First-principles data

V3S2Se4, two-dimensional structure
functional: GGA-PBEsol
density of states within about 0.2 eV of the Fermi level: 0.551 states/eV per atom
spin polarisation near the Fermi level: -17.91 %
largest spin moment on one atom: 0.599 μB

FeCr2Se4 (C2/m, monoclinic)
functional: GGA-PBE
density of states within about 0.2 eV of the Fermi level: 0.789 states/eV per atom

bct tin (I4/mmm, tetragonal)
functional: rSCAN
density of states within about 0.2 eV of the Fermi level: 0.497 states/eV per atom
mean Fermi velocity: 16.15 10⁵ m/s

α-nickel monosulfide (P6_3/mmc, hexagonal), -1.5% uniaxial strain along [1-100]
functional: LDA
density of states within about 0.2 eV of the Fermi level: 0.594 states/eV per atom
mean Fermi velocity: 3.545 10⁵ m/s
energy relative to the unstrained cell: 0.797 meV/atom
uniaxial stress, positive in tension: -1.521 GPa

WRuO4 (Cmmm, orthorhombic), +2.4% biaxial strain in the (001) plane
functional: PW91
density of states within about 0.2 eV of the Fermi level: 0.451 states/eV per atom

La3Ni2B2N3 (I4/mmm, tetragonal), +1.2% biaxial strain in the (001) plane
functional: r²SCAN
density of states within about 0.2 eV of the Fermi level: 0.331 states/eV per atom
energy relative to the unstrained cell: 2.790 meV/atom
mean in-plane stress, positive in tension: 2.735 GPa

MAX-phase Cr2CGe
functional: GGA-PBEsol
density of states within about 0.2 eV of the Fermi level: 0.977 states/eV per atom
largest spin moment on one atom: 0.000 μB

Ni (Fm-3m)
functional: GGA-PBE
density of states within about 0.2 eV of the Fermi level: 1.694 states/eV per atom
mean Fermi velocity: 2.796 10⁵ m/s
spin polarisation near the Fermi level: -79.91 %
shear modulus (Hill average): 94.54 GPa
Young's modulus (Hill average): 244.3 GPa
elastic constant C12: 156.7 GPa
measured: shear modulus = 76 GPa (fcc), Young's modulus = 210 GPa (298 K), C12 = 154.9 GPa (fcc, 298 K)

FeNiGe2 (Pmc2_1, orthorhombic), -2.25% biaxial strain in the (001) plane, other dimensions held
functional: GGA-PBEsol
density of states within about 0.2 eV of the Fermi level: 0.721 states/eV per atom
spin polarisation near the Fermi level: -52.41 %
largest spin moment on one atom: 1.154 μB

NbCo2 (Fd-3m, cubic)
functional: LDA
density of states within about 0.2 eV of the Fermi level: 1.521 states/eV per atom

ZrGeH3 (Cmcm, orthorhombic)
functional: GGA-PBEsol
density of states within about 0.2 eV of the Fermi level: 0.150 states/eV per atom

NbTa2O6 (P-3m1, trigonal)
functional: revPBE
density of states within about 0.2 eV of the Fermi level: 0.553 states/eV per atom

AgAu2 (Immm, orthorhombic), -1.5% biaxial strain in the (001) plane
functional: GGA-PBE
density of states within about 0.2 eV of the Fermi level: 0.264 states/eV per atom
mean Fermi velocity: 12.18 10⁵ m/s

dicobalt germanide (Co2Ge) (P6_3/mmc, hexagonal), at 16 GPa
functional: LAK
density of states within about 0.2 eV of the Fermi level: 0.735 states/eV per atom

Sr2HfFeO6 (Fm-3m, cubic), -0.8% biaxial strain in the (001) plane
functional: GGA-PBEsol
density of states within about 0.2 eV of the Fermi level: 0.364 states/eV per atom
spin polarisation near the Fermi level: -100 %
largest spin moment on one atom: 1.650 μB
energy relative to the unstrained cell: 2.193 meV/atom
mean in-plane stress, positive in tension: -3.481 GPa

TiTaNi2Si4 (P2/m, monoclinic)
functional: GGA-PBE
density of states within about 0.2 eV of the Fermi level: 0.526 states/eV per atom

KLaHfNbO6 (F-43m, cubic)
functional: r²SCAN
density of states within about 0.2 eV of the Fermi level: 0.259 states/eV per atom

B2 NbRu (Pm-3m)
functional: GGA-PBEsol
density of states within about 0.2 eV of the Fermi level: 1.540 states/eV per atom
mean Fermi velocity: 3.428 10⁵ m/s

YPdGa2 (Cmmm, orthorhombic)
functional: r²SCAN
density of states within about 0.2 eV of the Fermi level: 0.444 states/eV per atom

Ga3AlN3Sb (Pmm2, orthorhombic)
functional: GGA-PBEsol
density of states within about 0.2 eV of the Fermi level: 0.210 states/eV per atom

cubic Laves phase erbium dialuminide
functional: GGA-PBEsol
remark: doubtful
density of states within about 0.2 eV of the Fermi level: 2.134 states/eV per atom
spin polarisation near the Fermi level: -74.48 %

ordered Hf0.5Ti0.5S2 (I-4m2, tetragonal), at 5 GPa
functional: GGA-PBE
remark: doubtful
density of states within about 0.2 eV of the Fermi level: 0.121 states/eV per atom

CrPtS4 (P2/m, monoclinic), +1.5% uniaxial strain along [001], other dimensions held
functional: rev-vdW-DF2
density of states within about 0.2 eV of the Fermi level: 0.433 states/eV per atom
spin polarisation near the Fermi level: 43.37 %
largest spin moment on one atom: 2.505 μB
energy relative to the unstrained cell: 1.472 meV/atom
uniaxial stress, positive in tension: 1.993 GPa

CrMn2ScN (P4/mmm)
functional: rSCAN
density of states within about 0.2 eV of the Fermi level: 0.597 states/eV per atom
spin polarisation near the Fermi level: -41.89 %
largest spin moment on one atom: 2.290 μB